{"formula": "Ba2LaTaO6", "sg": "C2/m", "case": "V substituting for Ta, 1 in 4", "xc": "r2SCAN+rVV10", "theoretical width of the largest electronic gap close to EF [eV]": 2.390, "theoretical energy of the lowest unoccupied state relative to the highest occupied state [eV]": 2.390}
{"formula": "AlAgZr (11-20)", "sg": "P6_3/mmc", "case": "6.8 Å thick layer", "xc": "PET-MAD-S 1.6 (machine-learned potential)", "E_surf [J/m²]": 1.61}
{"formula": "SnSe2", "case": "sheet", "xc": "LDA (VWN)", "theoretical band gap Eg [eV]": 0.71}
{"formula": "ordered In0.875Al0.125As0.625Sb0.375", "sg": "Pm", "case": "Ge incorporated on the Sb sublattice (Ge_Sb) (site 1 of 3), substitution level 1/6", "xc": "r2SCAN+rVV10", "theoretical energy of the lowest unoccupied state relative to the highest occupied state [eV]": 0.000}
{"formula": "Zn2InPN4", "sg": "Pmn21", "case": "Cd substituting for In, 1 in 4", "xc": "r2SCAN+D3(BJ)-ATM", "theoretical width of the largest electronic gap close to EF [eV]": 1.918, "theoretical energy of the lowest unoccupied state relative to the highest occupied state [eV]": 0.000}
{"formula": "Cs2AgPbCl6", "sg": "Fm-3m", "xc": "r²SCAN", "Poisson's ratio from the Hill-averaged bulk and shear moduli": 0.329, "polycrystalline longitudinal elastic wave velocity vl [km s⁻¹]": 3.297, "transverse sound velocity vt of the polycrystalline aggregate [km s⁻¹]": 1.663, "Debye temperature ΘD from the average sound velocity [K]": 177.0}
{"formula": "Mo10B4AsP", "sg": "I422", "xc": "r²SCAN", "mass density [g/cm³]": 9.139, "average nearest-neighbor distance [Å]": 2.282, "lattice parameter a [Å]": 6.014, "unit cell dimension c [Å]": 11.14, "average distance between P and its 10 nearest neighbours [Å]": 2.590, "average distance between As and its 10 nearest neighbours [Å]": 2.633}
{"formula": "MnNi3Zn2", "sg": "P-3m1", "case": "(10-10) surface, 3.5 Å film", "xc": "GGA-PBEsol", "density of states N(E) averaged over approximately EF ± 0.2 eV [states/eV per atom]": 0.514, "spin polarization ratio near the Fermi energy [%]": 2.24}